* ClF3 adsorbed at the bare (-111) face of monoclinic HfO2, coverage 0.76 per nm², reacted: split into FCl (on O) and 2 × F (on Hf), 2 Cl-F bonds opened: HSE06-D3//r2SCAN+rVV10 (remark: not checked against measurements; other products may be lower) E_ads for reactive adsorption from the gas phase (negative if exothermic) -3.77 eV
* SiF2/Si(100)-(2×1)-Cl (one Cl bonded to each dimer atom), coverage 0.85 per nm², reacted: SiF2Cl (with Cl from the surface, on Si): ωB97M-V//r2SCAN+rVV10 (remark: not checked against measurements; other products may be lower) E_ads for reactive adsorption from the gas phase (negative if exothermic) -1.56 eV